DFT results

r²SCAN on r²SCAN+rVV10 geometries run on bare Ge(100), with buckled dimers (p(2×2)), Al atom (bonded to 2 C and Cl, and to Ge of the surface) of intact adsorbed AlMe2Cl, coverage 0.78 per nm² (remark: at best metastable, as a reacted form is lower) finished: ground-state Bader charge of Al = 2.20 e, Bader charge of Al with the core hole (hole charge included) = 1.83 e, adsorbate Bader electron gain in the core-hole state (overstates charge transfer) = 0.77
r²SCAN on r²SCAN+rVV10 geometries run on non-crystalline Al2O3 carrying 7.2 fluorine atoms per nm² of surface, surface Al atom (bonded to F and 2 O, and to C of the adsorbate; 1.1 Å below the adsorbate-free surface's top heavy atom) beside reacted CF2 (split into CF (on Al and O) and F (on Al)), coverage 0.90 per nm² (remark: one small patch, and a learned potential made the glass; the surface is metastable, as it has a lower form; other products may be lower) finished: ground-state Bader charge of Al = 2.47 e, Bader charge of Al with the core hole (hole charge included) = 2.89 e
r²SCAN run on AlN (aluminum nitride), (Y_{Al}–V_{Al}) defect complex, charge -3, atom: Al with 4 N at 1.77 to 1.92 Å, 3.2 Å from the defect finished: ground-state Bader charge of Al = 2.39 e, change in Al Bader charge relative to the perfect crystal = -0.01 e
r²SCAN run on AlAs (aluminum arsenide), (Te_{As}–V_{As}) defect complex, charge 0, atom: Al with 2 As at 2.48 to 2.49 Å, 1 Al at 2.72 Å and 1 Te at 3.10 Å, 2.0 Å from the defect (remark: leaves out electrons in basins with no nucleus) finished: ground-state Bader charge of Al = 1.03 e, change in Al Bader charge relative to the perfect crystal = -0.96 e
r²SCAN run on rhombohedral perovskite lanthanum aluminate, Sr_{La} defect, charge -1, atom: Al with 6 O at 1.89 to 1.92 Å, 3.3 Å from the defect finished: ground-state Bader charge of Al = 2.52 e, change in Al Bader charge relative to the perfect crystal = 0.00 e
r²SCAN run on hexagonal boron nitride, (Al_{B}–O_{N}) defect complex, at the measured lattice, charge +1, atom: Al with 3 N at 1.74 to 2.01 Å and 1 O at 1.79 Å, part of the defect finished: ground-state Bader charge of Al = 2.42 e
r²SCAN run on a-Al2O3 between molybdenum (110) contacts, Al atom (bonded to 4 O at 1.70 to 1.82 Å; 5.2 Å into the amorphous Al2O3 from the electrode's outer plane) in a stack (remark: one small model of the interface; the stack has a lower, rebuilt form) finished: ground-state Bader charge of Al = 2.58 e, number of extra electrons on the core-ionised atom in bands within approximately 1 eV of the Fermi level = 0.01
r²SCAN on r²SCAN+rVV10 geometries run on bare Al(111), surface Al atom (bonded to 8 Al, and to O of the adsorbate; 0.2 Å above the adsorbate-free surface's top heavy atom; one of 2 alike) beside intact adsorbed RuO4, coverage 0.91 per nm² (remark: at best metastable, as a reacted form is lower) finished: ground-state Bader charge of Al = 0.90 e, Bader charge of Al with the core hole (hole charge included) = -0.31 e